NbW3SSe7 (#156), pressurized to 1.5 GPa / GFN1-xTB (tight binding) / V/N: 17.8 Å3/atom
La3RuPb (#221) / r2SCAN / V/N: 32.4 Å3/atom